| compound | space group | system | functional | remark | substitution energy [eV] |
|---|---|---|---|---|---|
| rhombohedral scandium orthoaluminate | R3c, rhombohedral | Ga incorporated on the Al sublattice, substituted fraction x = 1/8 | DFT-LDA | doubtful: it includes the strain energy of another functional's geometry | 3.33 |
| trigonal GaSc5N6 | P-3m1, trigonal | Hf incorporated on the Sc sublattice (site 3 of 3), substituted fraction x = 1/20 | r2SCAN+D3(BJ) | doubtful | -0.31 |
| orthorhombic tungsten hemicarbide | - | B incorporated on the C sublattice, substituted fraction x = 1/8 | MACE-MPA-0 (machine-learned potential) | - | -0.08 |
| Mg2Zn2S3Se | P3m1 | Br substituting for Se, under +1.6% of biaxial strain in the (0001) plane (on the ordered crystal's own axes), 1 in 4 | GGA-PBEsol | - | 1.35 |
| TiP-type ZrAs | P63/mmc | Sn substituting for As (site 2 of 2), 1 in 16 | r2SCAN meta-GGA | doubtful: it includes the strain energy of another functional's geometry | 1.85 |
| monoclinic Zr4HfN5 | C2/m, monoclinic | C incorporated on the N sublattice (site 2 of 3), substituted fraction x = 1/15 | GGA-PBEsol | - | 1.80 |
| wurtzite lithium bromide | - | Na incorporated on the Li sublattice, substituted fraction x = 1/18 | DFT-LDA | doubtful: it includes the strain energy of another functional's geometry | 0.18 |
| 2H-tantalum disulphide | P6_3/mmc, hexagonal | N incorporated on the S sublattice, substituted fraction x = 1/16 | MACE-MPA-0 (machine-learned potential) | doubtful: it includes the strain energy of another functional's geometry | 0.83 |
| Nb2CP MAX phase | - | As incorporated on the P sublattice, substituted fraction x = 1/8 | GGA-PBEsol | - | 0.67 |
| monoclinic VHfTe4 | P2/m, monoclinic | Fe incorporated on the vanadium sublattice, substituted fraction x = 1/4 | PET-OMat-S (machine-learned potential) | doubtful: it includes the strain energy of another functional's geometry | 1.02 |
| 2H-carborundum | P6_3mc, hexagonal | B incorporated on the C sublattice, substituted fraction x = 1/18 | DFT-LDA | doubtful: it includes the strain energy of another functional's geometry | 2.26 |
| W2MoSi6 | Fmmm | Ge substituting for Si (next to 3 Mo, 5 Si and 2 W), 1 in 18 | r2SCAN meta-GGA | - | 0.72 |
| cubic Laves phase Ni2Sc | - | Cu incorporated on the Ni sublattice, substituted fraction x = 1/16 | r2SCAN meta-GGA | - | 0.39 |
| fluorite-type CoSi2 | Fm-3m | Zn substituting for Si, 1 in 16 | MACE-MPA-0 (machine-learned potential) | - | 0.97 |
| zinc-blende AlP | F-43m | Ge substituting for Al, 1 in 16 | GGA-PBEsol | - | 1.88 |
| hexagonal MoTaS2Se2 | P-6m2, hexagonal | Nb incorporated on the Ta sublattice, substituted fraction x = 1/4 | optB88-vdW | - | 0.04 |
| orthorhombic SnZnMgO4 | Imma, orthorhombic | Bi incorporated on the Sn sublattice, substituted fraction x = 1/4 | GGA-PBEsol | - | 2.90 |
| W2S3Se | P-3m1 | Br substituting for Se, 1 in 6 | DFT-LDA | doubtful: it includes the strain energy of another functional's geometry | 0.87 |
| orthorhombic LiP5 | Pna2_1, orthorhombic | Ge incorporated on the P sublattice (site 5 of 5), substituted fraction x = 1/20 | GGA-PBE | - | 1.03 |
| NbWCN | P3m1 | Mo substituting for W, 1 in 9 | GGA-PBE | - | -0.18 |
| hexagonal CuCaP | P6_3/mmc, hexagonal | Si incorporated on the P sublattice, substituted fraction x = 1/8 | SevenNet-0 (machine-learned potential) | - | 1.54 |
| chalcopyrite ZnSiAs2 | I-42d | Al substituting for Si, 1 in 8 | PET-OMAD-S (machine-learned potential) | - | -0.25 |
| MoSeTe | P-6m2 | W substituting for Mo (next to 6 Se), 1 in 8 | DFT-LDA | doubtful: it includes the strain energy of another functional's geometry | 0.36 |
| tetragonal PbGe3 | P-4m2, tetragonal | Sb incorporated on the Pb sublattice, substituted fraction x = 1/8 | SevenNet-0 (machine-learned potential) | - | -0.42 |
| orthorhombic Mn2Mg2N | Cmmm, orthorhombic | Cd incorporated on the Mn sublattice (12-fold site), substituted fraction x = 1/12 | GGA-PBEsol | doubtful: it includes the strain energy of another functional's geometry | -1.52 |
| Y2CuGa8 | Cmmm | Al substituting for Ga (site 2 of 3), 1 in 24 | r2SCAN meta-GGA | - | 0.22 |
| monoclinic AlIn5P6 | Pm, monoclinic | Hg incorporated on the In sublattice (site 2 of 5), substituted fraction x = 1/10 | MACE-MPA-0+D3(BJ) (machine-learned potential) | - | 0.83 |
| hexagonal Sn3Ge3N8 | P-6, hexagonal | Sb incorporated on the Sn sublattice, substituted fraction x = 1/6 | MACE-MPA-0 (machine-learned potential) | - | 1.08 |
| trigonal hafnium dioxide | P-3m1, trigonal | Se incorporated on the O sublattice, substituted fraction x = 1/18 | SevenNet-0+D3(BJ) (machine-learned potential) | - | 3.68 |
| monoclinic TiZrGe2Si2 | C2, monoclinic | Al incorporated on the Si sublattice (14-fold site), substituted fraction x = 1/12 | GGA-PBEsol | - | 0.41 |
| cubic In3La | Pm-3m, cubic | Ca incorporated on the La sublattice, substituted fraction x = 1/8 | PET-MAD-S 1.6 (machine-learned potential) | - | 0.88 |
| Hf2ZrTiO8 | C222 | S substituting for O (next to 1 Hf, 1 Ti and 1 Zr), 1 in 32 | GGA-PBEsol | doubtful | 4.06 |